First-principles data

Ge₂VSbTe₅ (#156) (-0.8% biaxial strain in the (0001) plane) was studied in rev-vdW-DF2, where its calculated band gap equals 0.0 eV.